Calculated properties

* Ru(0001)-p(2×2)-O (θ = 1/4, hcp sites), surface Ru atom (bonded to 9 Ru, and to N of the adsorbate; 1.2 Å below the adsorbate-free surface's top heavy atom) beside intact adsorbed N2H4, coverage 0.99 × 10¹⁴ cm⁻²: PBEsol ΔSCF on r2SCAN+rVV10 geometries Ru 3d5/2 core-level binding energy (CLBE, Fermi-level reference, aligned to one measured peak) 279.74 eV, ΔEB(Ru 3d5/2) relative to the substrate line -0.25 eV